Computed values

La2Rh4Zn3 [Cmce, No. 64] was studied in linear response in r2SCAN, where its electron-phonon interaction constant λ equals 0.408.
Within linear response in r2SCAN, LiSc2O3 [Immm] is found to have an electron-phonon interaction constant λ of 0.42.
Within linear response in PBEsol, ScPt2Si [Pnma, No. 62] is found to have an electron-phonon interaction constant λ of 0.311.
Sc2Ti2N3 [C2/m, No. 12] was studied in linear response in r2SCAN, where its electron-phonon interaction constant λ equals 0.34.
Pd3B [Pnma, No. 62] was studied in linear response in r2SCAN, where its electron-phonon interaction constant λ equals 0.28.
Within linear response in r2SCAN, Y2SbSe [Pmmn, No. 59] is found to have an electron-phonon interaction constant λ of 0.39.
Ti3SiO [Cmcm, No. 63] was studied in linear response in r2SCAN, where its electron-phonon interaction constant λ equals 0.26.
Er3Ni2Ga4 [C2/m, No. 12] was studied in linear response in PBEsol, where its electron-phonon interaction constant λ equals 0.62.
Within linear response in r2SCAN, Li5CuAl2 [R3m, No. 160] (spin-orbit: if heavy) is found to have an electron-phonon interaction constant λ of 0.53.
Within linear response in r2SCAN, Sc3GeS2 [Immm, No. 71] is found to have an electron-phonon interaction constant λ of 0.24.
NbRhSi [Pnma] was studied in linear response in PBEsol, where its electron-phonon interaction constant λ equals 0.137.
Within linear response in r2SCAN, Sc4ZrN5 [Immm, No. 71] is found to have an electron-phonon interaction constant λ of 0.29.
Within linear response in r2SCAN, PrZn2P2 [P-3m1] is found to have an electron-phonon interaction constant λ of 0.48.
Within linear response in r2SCAN, Ni3RhZn4 [Pmmm, No. 47] is found to have an electron-phonon interaction constant λ of 0.10.
Ti5NbC5 [Cm, No. 8] (spin-orbit: if heavy) was studied in linear response in r2SCAN, where its electron-phonon interaction constant λ equals 0.28.
Within linear response in r2SCAN, Sr2Mg16In [Cm, No. 8] (spin-orbit: if heavy) is found to have an electron-phonon interaction constant λ of 0.26.